First-principles data

crystal	space group	case	theory	formation enthalpy [eV]
CdNa2Cl4	Pbam	neutral sodium vacancy (V_{Na}), 28-atom supercell, referenced to the pure elements	DFT-PBEsol	4.71
PtMnSb	F-43m	neutral manganese vacancy (V_{Mn}), 24-atom supercell, referenced to the pure elements	DFT-PBE	0.79